Simulation summary

[PBEsol] orthorhombic SnSi3O8 (space group Cmmm, no. 65), -1.2% uniaxial strain along [100]: longest center-to-vertex distance in the Si coordination polyhedron = 1.894 Å, average transverse strain = 0.190 %
[PBEsol] WMoSi4 (space group P2), -1.5% biaxial strain in the (001) plane: longest center-to-vertex distance in the Si coordination polyhedron = 2.638 Å, lattice strain perpendicular to the (001) planes = 0.974 %
[PBEsol] monoclinic SnSiO4 (space group P2, no. 3), +2.4% biaxial strain in the (100) plane: longest center-to-vertex distance in the Si coordination polyhedron = 1.654 Å, lattice strain perpendicular to the (100) planes = -1.621 %
[PBEsol] orthorhombic SnGeSi2O8 (space group Pmmm, no. 47): longest center-to-vertex distance in the Si coordination polyhedron = 1.939 Å
[PBE] orthorhombic NiPtSi2 (space group Pmc2_1, no. 26): longest center-to-vertex distance in the Si coordination polyhedron = 2.769 Å
[PBEsol] orthorhombic Ni2PtGeSi2 (space group Pmm2, no. 25), at 16 GPa: longest center-to-vertex distance in the Si coordination polyhedron = 2.702 Å, volume strain ε_V = -7.453 %
[PBEsol] monoclinic GeSi3C3Sn (space group Cm, no. 8), +3% uniaxial strain along [100]: longest center-to-vertex distance in the Si coordination polyhedron = 2.026 Å, average transverse strain = -0.626 %
[PBEsol] monoclinic Si3Ge3N8 (space group Pm, no. 6), +1.5% biaxial strain in the (010) plane: longest center-to-vertex distance in the Si coordination polyhedron = 1.783 Å, lattice strain perpendicular to the (010) planes = -0.641 %
[PBEsol] monoclinic TiZrSi4 (space group C2/m, no. 12), -1.6% biaxial strain in the (100) plane: longest center-to-vertex distance in the Si coordination polyhedron = 2.871 Å, lattice strain perpendicular to the (100) planes = 1.371 %
[LDA] monoclinic Ni2CoRuSi8 (space group P2/m, no. 10), -1% biaxial strain in the (001) plane: longest center-to-vertex distance in the Si coordination polyhedron = 2.916 Å, lattice strain perpendicular to the (001) planes = 0.877 %
[PBE] monoclinic WGeSiO6 (space group P2, no. 3), +1% biaxial strain in the (001) plane: longest center-to-vertex distance in the Si coordination polyhedron = 1.645 Å, lattice strain perpendicular to the (001) planes = -0.751 %
[PBE] monoclinic GeSi2O6 (space group C2, no. 5), -2.25% biaxial strain in the (100) plane: longest center-to-vertex distance in the Si coordination polyhedron = 1.646 Å, lattice strain perpendicular to the (100) planes = 1.459 %
[PBEsol] FeB-type titanium monosilicide, +1% biaxial strain in the (001) plane: longest center-to-vertex distance in the Si coordination polyhedron = 2.748 Å, lattice strain perpendicular to the (001) planes = -0.489 %
[PBEsol] GeSi7 (space group Amm2), -0.5% biaxial strain in the (100) plane: longest center-to-vertex distance in the Si coordination polyhedron = 2.388 Å
[r2SCAN] orthorhombic NiRu5Ge3Si3 (space group Imm2, no. 44): longest center-to-vertex distance in the Si coordination polyhedron = 3.013 Å
[r2SCAN] triclinic Sn2Si7C (space group P1, no. 1), +1.2% biaxial strain in the (001) plane: longest center-to-vertex distance in the Si coordination polyhedron = 2.598 Å, lattice strain perpendicular to the (001) planes = -0.500 %
[r2SCAN] monoclinic TaTiSi2 (space group Pm, no. 6), at 7.5 GPa: longest center-to-vertex distance in the Si coordination polyhedron = 2.907 Å, volume strain ε_V = -4.396 %
[r2SCAN] monoclinic WSiC2 (space group Cm, no. 8), -2.4% biaxial strain in the (001) plane: longest center-to-vertex distance in the Si coordination polyhedron = 1.927 Å, lattice strain perpendicular to the (001) planes = 1.418 %
[PBE] Ni-diopside (NiCaSi2O6), +2% uniaxial strain along [001]: longest center-to-vertex distance in the Si coordination polyhedron = 1.704 Å, average transverse strain = -0.402 %
[LDA] orthorhombic Sn2GeSi (space group Pmm2, no. 25), +2% biaxial strain in the (001) plane: longest center-to-vertex distance in the Si coordination polyhedron = 2.598 Å, lattice strain perpendicular to the (001) planes = -1.876 %
[PBEsol] monoclinic Ti3ZrSi3Ge (space group Pm, no. 6), -1.5% biaxial strain in the (010) plane: longest center-to-vertex distance in the Si coordination polyhedron = 2.795 Å, lattice strain perpendicular to the (010) planes = 1.127 %
[PBEsol] monoclinic Ni4SiGe3 (space group Pm, no. 6), +2% uniaxial strain along [001]: longest center-to-vertex distance in the Si coordination polyhedron = 2.446 Å, average transverse strain = -0.627 %
[PBEsol] monoclinic SiGe (space group Cm, no. 8), -2% biaxial strain in the (010) plane: longest center-to-vertex distance in the Si coordination polyhedron = 2.399 Å, lattice strain perpendicular to the (010) planes = 1.114 %
[PBEsol] orthorhombic Na2SiO3 (disodium metasilicate) (space group Cmc2_1, no. 36): longest center-to-vertex distance in the Si coordination polyhedron = 1.693 Å